Computed values

| compound | case | functional | remark | C_Q(¹¹⁵In) [MHz] | electric field gradient asymmetry parameter |
|---|---|---|---|---|---|
| amorphous In-Zn oxide (In:Zn = 2:1) | In atom (neighbours O at 2.18, 2.19, 2.20, 2.20 and 2.23 Å; H at 1.92 Å; nearest metal In at 3.03 Å; 1.92 Å from the defect) at an O vacancy holding one H (charge -1; as H on metal; the missing O was bonded to 3 In; nearest metals In at 1.7 Å, In at 1.9 Å, In at 2.2 Å, In at 3.3 Å and In at 3.7 Å) | HSE06 on r2SCAN geometries | such values missed their lab check, which had only other elements; a learned potential made the glass; it may ionize in a larger cell; metals trap two of the electrons, and in HSE06 such forms are almost never as stable as charge +1 | 100 | 0.59 |